First-principles data

| Formula | Space group | Case | observed | Theory | Remark | Result |
|---|---|---|---|---|---|---|
| MgHfTiO$_{5}$ | No. 38 | uniaxial strain ∥ [001]: -3.6% | - | SevenNet-0 (machine-learned potential) | - | energy relative to the unstrained cell 9.323 meV/atom; uniaxial stress, positive in tension -6.413 GPa |
| LiAg$_{2}$ | No. 10 | - | - | GGA-PBE | - | density of states within about 0.2 eV of the Fermi level 0.250 states/eV per atom |
| KBaTiNbO$_{6}$ | No. 216 | - | - | MACE-MPA-0 (machine-learned potential) | - | energy of formation -2.9 eV per atom |
| AlGaPAs | No. 26 | +1.2% shear deformation between [001] and [010] | - | GFN1-xTB (tight binding) | - | energy relative to the unstrained cell 0.271 meV/atom; shear stress 0.326 GPa |
| HfWO$_{4}$ | No. 14 | - | - | GGA-PBE | - | density of states within about 0.4 eV of the Fermi level 0.563 states/eV per atom |
| Ge$_{3}$S$_{2}$Se | No. 164 | - | - | GGA-PBEsol | - | shear modulus (Hill average) 51.64 GPa; Young's modulus (Hill average) 124.3 GPa; elastic constant C11 134.8 GPa; elastic constant C12 28.36 GPa; elastic constant C13 46.81 GPa; elastic constant C33 114.9 GPa |
| NbW$_{2}$MoTe$_{8}$ | No. 156 | at 4 GPa | - | rev-vdW-DF2 | - | lattice constant a 3.506 Å; lattice constant c 26.77 Å; density 9.191 g/cm³; mean distance to the nearest neighbour 2.730 Å; mean distance from the Te site to its 3 nearest neighbours 2.730 Å |
| Y$_{2}$AlVO$_{7}$ | No. 8 | - | - | HSE | - | calculated band gap 4.4 eV |
| BAlSb$_{2}$ | No. 115 | - | - | PBE0 | - | calculated smallest direct gap 1.263 eV |
| rutile SnO2 | P42/mnm | - | band gap 3.6 eV (bulk) | GW (G0W0@PBE) | - | calculated band gap 2.0 eV |
| AgAsSe2 | R-3m | - | AgAsSe2 (phase not stated): formation enthalpy -54.4 kJ/mol (298 K, EMF) | r²SCAN | doubtful: it includes the strain energy of another functional's geometry | energy of formation -0.1 eV per atom |
| Cd$_{2}$HgZnS$_{4}$ | No. 156 | P3m1 site ordering, fraction of unlike pairs = 30% | - | GGA-PBEsol | - | density 5.457 g/cm³; mean distance to the nearest neighbour 2.451 Å; lattice constant a 4.042 Å; lattice constant c 26.62 Å |
| Li$_{4}$NbO$_{4}$ | No. 87 | (001) plane strained biaxially by +1.5% | - | GGA-PBEsol | - | strain normal to the (001) plane -1.224 % |
| ZrO2 | P42/nmc | -3% biaxial strain in the (100) plane | unstrained ZrO2 (tetragonal, P42/nmc): a = 3.653, c = 5.293 Å (phase stable at 1170-2370 C), density 6.1 g/cm³ (theoretical density) | GGA-PBE | - | lattice constant c 5.122 Å; density 6.127 g/cm³; mean distance to the nearest neighbour 2.080 Å; shortest distance from O to its first shell of neighbours 2.063 Å; longest distance from O to its first shell of neighbours 2.115 Å; strain normal to the (100) plane 2.428 % |
| ZnIn$_{2}$TiN$_{4}$ | No. 187 | - | - | PET-OMat-S (machine-learned potential) | - | lowest optical phonon at the zone centre (negative if imaginary) 74.20 cm⁻¹ |
| Ni$_{5}$Cu$_{3}$Al$_{4}$ | No. 156 | at 20 GPa | - | MACE-MPA-0 (machine-learned potential) | - | volume 11 Å³ per atom |
| MgZn2O3 | Imm2 | at 5 GPa | - | MACE-MPA-0 (machine-learned potential) | - | volume 12 Å³ per atom |
| PbZnTe$_{2}$ | No. 115 | - | - | PET-MAD-S 1.6 (machine-learned potential) | doubtful: the cell is unstable against strain in DFT | elastic constant C11 45.93 GPa; elastic constant C12 19.85 GPa; elastic constant C13 30.35 GPa; elastic constant C33 56.27 GPa; elastic constant C44 -31.93 GPa |
| CuZn$_{3}$O$_{4}$ | No. 38 | - | - | MACE-MPA-0 (machine-learned potential) | - | volume 12 Å³ per atom |
| Ga2PCl | P-6m2 | - | - | GGA-PBE | - | calculated smallest direct gap 0.849 eV |
| Ga$_{5}$N$_{2}$Sb$_{3}$ | No. 44 | at 3 GPa | - | GGA-PBEsol | - | volume 18 Å³ per atom |
| Pb2WMoO8 | I-4 | +3% biaxial strain in the (100) plane, other dimensions held | - | optB88-vdW | doubtful | hole mass (harmonic mean over directions) 1.711 m_e |
| NiV$_{2}$ | No. 225 | - | - | PET-OMat-S (machine-learned potential) | - | elastic constant C11 151.1 GPa; elastic constant C12 136.1 GPa; elastic constant C44 -5.73 GPa |
| PbCd$_{4}$Se$_{5}$ | No. 12 | - | - | r²SCAN | - | mean electron mass 0.25 electron masses |